Relaxed structures from a DFT study of atomic O adsorbed on Ir(111) precovered with 7.8 Cl per nm²

They can include metastable forms and reference structures, such as a clean host or a free molecule. Learned potentials proposed many of the starting structures, and made any amorphous part.

A slab (Cl8Ir96O), relaxed in rev-vdW-DF2 with the first 64 atoms held:
105
Lattice="10.9144 0 0 -5.4572 9.4522 0 0 0 27.5" pbc="T T F"
Ir 1.364 0.788 6
Ir 4.093 0.788 6
Ir 6.822 0.788 6
Ir 9.55 0.788 6
Ir 0 3.151 6
Ir 2.729 3.151 6
Ir 5.457 3.151 6
Ir 8.186 3.151 6
Ir -1.364 5.514 6
Ir 1.364 5.514 6
Ir 4.093 5.514 6
Ir 6.822 5.514 6
Ir -2.729 7.877 6
Ir 0 7.877 6
Ir 2.729 7.877 6
Ir 5.457 7.877 6
Ir 0 0 8.228
Ir 2.729 0 8.228
Ir 5.457 0 8.228
Ir 8.186 0 8.228
Ir -1.364 2.363 8.228
Ir 1.364 2.363 8.228
Ir 4.093 2.363 8.228
Ir 6.822 2.363 8.228
Ir -2.729 4.726 8.228
Ir 0 4.726 8.228
Ir 2.729 4.726 8.228
Ir 5.457 4.726 8.228
Ir -4.093 7.089 8.228
Ir -1.364 7.089 8.228
Ir 1.364 7.089 8.228
Ir 4.093 7.089 8.228
Ir 0 1.575 10.456
Ir 2.729 1.575 10.456
Ir 5.457 1.575 10.456
Ir 8.186 1.575 10.456
Ir -1.364 3.938 10.456
Ir 1.364 3.938 10.456
Ir 4.093 3.938 10.456
Ir 6.822 3.938 10.456
Ir -2.729 6.301 10.456
Ir 0 6.301 10.456
Ir 2.729 6.301 10.456
Ir 5.457 6.301 10.456
Ir -4.093 8.665 10.456
Ir -1.364 8.665 10.456
Ir 1.364 8.665 10.456
Ir 4.093 8.665 10.456
Ir 1.364 0.788 12.684
Ir 4.093 0.788 12.684
Ir 6.822 0.788 12.684
Ir 9.55 0.788 12.684
Ir 0 3.151 12.684
Ir 2.729 3.151 12.684
Ir 5.457 3.151 12.684
Ir 8.186 3.151 12.684
Ir -1.364 5.514 12.684
Ir 1.364 5.514 12.684
Ir 4.093 5.514 12.684
Ir 6.822 5.514 12.684
Ir -2.729 7.877 12.684
Ir 0 7.877 12.684
Ir 2.729 7.877 12.684
Ir 5.457 7.877 12.684
Ir 1.368 2.376 14.891
Ir 6.826 2.371 14.892
Ir 0.008 4.727 14.905
Ir 2.729 4.725 14.906
Ir 5.469 4.719 14.885
Ir 8.181 4.718 14.892
Ir -1.357 7.092 14.908
Ir 4.094 7.089 14.906
Ir -2.716 9.445 14.885
Ir 0.001 9.444 14.907
Ir 2.731 9.444 14.905
Ir 5.448 9.443 14.891
Ir -1.358 2.359 14.957
Ir 4.098 2.36 14.958
Ir -4.089 7.086 14.958
Ir 1.37 7.086 14.969
Ir -0.012 1.582 17.069
Ir 2.758 1.581 17.075
Ir 5.441 1.599 17.072
Ir 8.22 1.594 17.075
Ir -1.364 3.899 17.075
Ir 1.38 3.894 17.143
Ir 4.117 3.898 17.079
Ir -2.757 6.304 17.072
Ir -0.01 6.288 17.13
Ir 2.756 6.285 17.121
Ir 5.504 6.301 17.079
Ir -4.084 8.636 17.075
Ir -1.386 8.677 17.142
Ir 1.37 8.679 17.13
Ir 4.139 8.673 17.143
Ir 6.835 3.93 17.15
O 1.378 7.081 18.385
Cl 1.37 0.784 18.955
Cl 6.829 0.871 18.976
Cl -1.432 5.465 18.976
Cl 4.174 5.467 18.981
Cl 1.373 3.948 19.468
Cl 6.826 3.937 19.486
Cl -1.345 8.653 19.468
Cl 4.088 8.654 19.468

A slab (Cl8Ir96O), relaxed in rev-vdW-DF2 with the first 64 atoms held:
105
Lattice="10.9144 0 0 -5.4572 9.4522 0 0 0 27.5" pbc="T T F"
Ir 1.364 0.788 6
Ir 4.093 0.788 6
Ir 6.822 0.788 6
Ir 9.55 0.788 6
Ir 0 3.151 6
Ir 2.729 3.151 6
Ir 5.457 3.151 6
Ir 8.186 3.151 6
Ir -1.364 5.514 6
Ir 1.364 5.514 6
Ir 4.093 5.514 6
Ir 6.822 5.514 6
Ir -2.729 7.877 6
Ir 0 7.877 6
Ir 2.729 7.877 6
Ir 5.457 7.877 6
Ir 0 0 8.228
Ir 2.729 0 8.228
Ir 5.457 0 8.228
Ir 8.186 0 8.228
Ir -1.364 2.363 8.228
Ir 1.364 2.363 8.228
Ir 4.093 2.363 8.228
Ir 6.822 2.363 8.228
Ir -2.729 4.726 8.228
Ir 0 4.726 8.228
Ir 2.729 4.726 8.228
Ir 5.457 4.726 8.228
Ir -4.093 7.089 8.228
Ir -1.364 7.089 8.228
Ir 1.364 7.089 8.228
Ir 4.093 7.089 8.228
Ir 0 1.575 10.456
Ir 2.729 1.575 10.456
Ir 5.457 1.575 10.456
Ir 8.186 1.575 10.456
Ir -1.364 3.938 10.456
Ir 1.364 3.938 10.456
Ir 4.093 3.938 10.456
Ir 6.822 3.938 10.456
Ir -2.729 6.301 10.456
Ir 0 6.301 10.456
Ir 2.729 6.301 10.456
Ir 5.457 6.301 10.456
Ir -4.093 8.665 10.456
Ir -1.364 8.665 10.456
Ir 1.364 8.665 10.456
Ir 4.093 8.665 10.456
Ir 1.364 0.788 12.684
Ir 4.093 0.788 12.684
Ir 6.822 0.788 12.684
Ir 9.55 0.788 12.684
Ir 0 3.151 12.684
Ir 2.729 3.151 12.684
Ir 5.457 3.151 12.684
Ir 8.186 3.151 12.684
Ir -1.364 5.514 12.684
Ir 1.364 5.514 12.684
Ir 4.093 5.514 12.684
Ir 6.822 5.514 12.684
Ir -2.729 7.877 12.684
Ir 0 7.877 12.684
Ir 2.729 7.877 12.684
Ir 5.457 7.877 12.684
Ir 8.19 0.003 14.88
Ir -1.348 2.381 14.921
Ir 4.08 2.35 14.884
Ir 6.83 2.362 14.935
Ir 0.019 4.714 14.884
Ir 2.738 4.735 14.945
Ir 5.466 4.727 14.939
Ir 8.182 4.718 14.88
Ir -4.068 7.096 14.92
Ir -1.36 7.104 14.882
Ir 1.346 7.074 14.897
Ir 4.103 7.081 14.884
Ir 0.013 9.447 14.938
Ir 5.457 9.449 14.914
Ir 1.356 2.34 14.963
Ir -2.745 9.449 14.964
Ir -1.351 3.934 17.041
Ir -2.713 6.308 17.031
Ir 0.028 6.31 17.049
Ir 4.079 8.652 17.017
Ir 2.802 1.604 17.148
Ir 5.481 1.568 17.066
Ir 8.193 1.579 17.09
Ir 4.108 3.943 17.075
Ir 6.833 3.936 17.148
Ir 1.385 3.974 17.138
Ir 2.742 6.282 17.084
Ir 5.473 6.296 17.085
Ir 1.363 8.667 17.073
Ir -0.065 1.626 17.212
Ir -4.07 8.575 17.213
Ir -1.308 8.647 17.16
O 1.388 0.796 18.351
Cl -1.347 5.518 18.937
Cl 4.19 2.412 19.037
Cl 2.632 7.81 19.022
Cl 9.38 1.585 19.208
Cl 6.077 7.316 19.202
Cl 6.86 3.945 19.468
Cl 1.426 4.024 19.463
Cl -1.24 8.661 19.48

A slab (Cl8Ir96O), relaxed in rev-vdW-DF2 with the first 64 atoms held:
105
Lattice="10.9144 0 0 -5.4572 9.4522 0 0 0 27.5" pbc="T T F"
Ir 1.364 0.788 6
Ir 4.093 0.788 6
Ir 6.822 0.788 6
Ir 9.55 0.788 6
Ir 0 3.151 6
Ir 2.729 3.151 6
Ir 5.457 3.151 6
Ir 8.186 3.151 6
Ir -1.364 5.514 6
Ir 1.364 5.514 6
Ir 4.093 5.514 6
Ir 6.822 5.514 6
Ir -2.729 7.877 6
Ir 0 7.877 6
Ir 2.729 7.877 6
Ir 5.457 7.877 6
Ir 0 0 8.228
Ir 2.729 0 8.228
Ir 5.457 0 8.228
Ir 8.186 0 8.228
Ir -1.364 2.363 8.228
Ir 1.364 2.363 8.228
Ir 4.093 2.363 8.228
Ir 6.822 2.363 8.228
Ir -2.729 4.726 8.228
Ir 0 4.726 8.228
Ir 2.729 4.726 8.228
Ir 5.457 4.726 8.228
Ir -4.093 7.089 8.228
Ir -1.364 7.089 8.228
Ir 1.364 7.089 8.228
Ir 4.093 7.089 8.228
Ir 0 1.575 10.456
Ir 2.729 1.575 10.456
Ir 5.457 1.575 10.456
Ir 8.186 1.575 10.456
Ir -1.364 3.938 10.456
Ir 1.364 3.938 10.456
Ir 4.093 3.938 10.456
Ir 6.822 3.938 10.456
Ir -2.729 6.301 10.456
Ir 0 6.301 10.456
Ir 2.729 6.301 10.456
Ir 5.457 6.301 10.456
Ir -4.093 8.665 10.456
Ir -1.364 8.665 10.456
Ir 1.364 8.665 10.456
Ir 4.093 8.665 10.456
Ir 1.364 0.788 12.684
Ir 4.093 0.788 12.684
Ir 6.822 0.788 12.684
Ir 9.55 0.788 12.684
Ir 0 3.151 12.684
Ir 2.729 3.151 12.684
Ir 5.457 3.151 12.684
Ir 8.186 3.151 12.684
Ir -1.364 5.514 12.684
Ir 1.364 5.514 12.684
Ir 4.093 5.514 12.684
Ir 6.822 5.514 12.684
Ir -2.729 7.877 12.684
Ir 0 7.877 12.684
Ir 2.729 7.877 12.684
Ir 5.457 7.877 12.684
Ir -1.358 2.364 14.928
Ir 4.095 2.362 14.929
Ir 0.002 4.712 14.862
Ir 2.732 4.714 14.863
Ir 5.472 4.731 14.938
Ir 8.18 4.73 14.938
Ir -4.087 7.095 14.891
Ir -1.344 7.09 14.881
Ir 1.368 7.089 14.938
Ir 4.082 7.089 14.886
Ir -2.72 9.447 14.876
Ir 0.011 9.444 14.947
Ir 2.726 9.443 14.945
Ir 5.458 9.45 14.871
Ir 1.366 2.318 14.979
Ir 6.827 2.36 14.966
Ir 1.368 3.948 17.026
Ir -4.083 8.688 17.035
Ir 5.474 1.579 17.105
Ir 8.184 1.582 17.107
Ir -1.347 3.962 17.072
Ir 4.079 3.96 17.063
Ir -2.725 6.324 17.061
Ir 0.03 6.269 17.067
Ir 2.719 6.271 17.077
Ir 5.477 6.329 17.066
Ir -1.319 8.611 17.079
Ir 4.071 8.617 17.068
Ir -0.064 1.625 17.231
Ir 2.813 1.622 17.231
Ir 6.828 3.964 17.158
Ir 1.375 8.65 17.165
O 1.374 0.778 18.375
Cl -0.362 4.91 19.116
Cl 3.16 4.941 19.121
Cl -2.265 7.591 19.11
Cl 5.03 7.616 19.107
Cl 4.3 1.563 19.21
Cl 9.358 1.552 19.211
Cl 6.834 4.07 19.463
Cl 1.376 8.51 19.471

A slab (Cl8Ir96), relaxed in rev-vdW-DF2 with the first 64 atoms held:
104
Lattice="10.9144 0 0 -5.4572 9.4522 0 0 0 27.5" pbc="T T F"
Ir 1.364 0.788 6
Ir 4.093 0.788 6
Ir 6.822 0.788 6
Ir 9.55 0.788 6
Ir 0 3.151 6
Ir 2.729 3.151 6
Ir 5.457 3.151 6
Ir 8.186 3.151 6
Ir -1.364 5.514 6
Ir 1.364 5.514 6
Ir 4.093 5.514 6
Ir 6.822 5.514 6
Ir -2.729 7.877 6
Ir 0 7.877 6
Ir 2.729 7.877 6
Ir 5.457 7.877 6
Ir 0 0 8.228
Ir 2.729 0 8.228
Ir 5.457 0 8.228
Ir 8.186 0 8.228
Ir -1.364 2.363 8.228
Ir 1.364 2.363 8.228
Ir 4.093 2.363 8.228
Ir 6.822 2.363 8.228
Ir -2.729 4.726 8.228
Ir 0 4.726 8.228
Ir 2.729 4.726 8.228
Ir 5.457 4.726 8.228
Ir -4.093 7.089 8.228
Ir -1.364 7.089 8.228
Ir 1.364 7.089 8.228
Ir 4.093 7.089 8.228
Ir 0 1.575 10.456
Ir 2.729 1.575 10.456
Ir 5.457 1.575 10.456
Ir 8.186 1.575 10.456
Ir -1.364 3.938 10.456
Ir 1.364 3.938 10.456
Ir 4.093 3.938 10.456
Ir 6.822 3.938 10.456
Ir -2.729 6.301 10.456
Ir 0 6.301 10.456
Ir 2.729 6.301 10.456
Ir 5.457 6.301 10.456
Ir -4.093 8.665 10.456
Ir -1.364 8.665 10.456
Ir 1.364 8.665 10.456
Ir 4.093 8.665 10.456
Ir 1.364 0.788 12.684
Ir 4.093 0.788 12.684
Ir 6.822 0.788 12.684
Ir 9.55 0.788 12.684
Ir 0 3.151 12.684
Ir 2.729 3.151 12.684
Ir 5.457 3.151 12.684
Ir 8.186 3.151 12.684
Ir -1.364 5.514 12.684
Ir 1.364 5.514 12.684
Ir 4.093 5.514 12.684
Ir 6.822 5.514 12.684
Ir -2.729 7.877 12.684
Ir 0 7.877 12.684
Ir 2.729 7.877 12.684
Ir 5.457 7.877 12.684
Ir 0.01 0 14.891
Ir -1.361 2.386 14.907
Ir 4.097 2.36 14.868
Ir 0.02 4.714 14.887
Ir 8.178 4.716 14.886
Ir -4.07 7.075 14.903
Ir -1.36 7.101 14.886
Ir 1.346 7.075 14.907
Ir 4.097 7.081 14.893
Ir 2.731 9.45 14.892
Ir 1.362 2.352 14.953
Ir 6.831 2.354 14.951
Ir 2.736 4.733 14.952
Ir 5.459 4.73 14.955
Ir -2.73 9.448 14.956
Ir 0.012 9.448 14.95
Ir -1.36 3.925 17.045
Ir -2.73 6.302 17.039
Ir 0.013 6.303 17.042
Ir 4.1 8.66 17.002
Ir 0.006 1.577 17.105
Ir 2.729 1.567 17.089
Ir 5.474 1.565 17.084
Ir 8.2 1.576 17.098
Ir 1.381 3.929 17.146
Ir 4.1 3.942 17.088
Ir 2.729 6.297 17.107
Ir 5.472 6.297 17.099
Ir -4.081 8.653 17.098
Ir 1.37 8.65 17.099
Ir 6.826 3.93 17.162
Ir -1.354 8.665 17.163
Cl -1.359 5.51 18.933
Cl 4.102 2.357 18.991
Cl 9.555 1.328 19.123
Cl 2.229 7.582 19.128
Cl 5.941 7.596 19.122
Cl 1.371 3.939 19.47
Cl 6.843 3.928 19.482
Cl -1.337 8.651 19.483
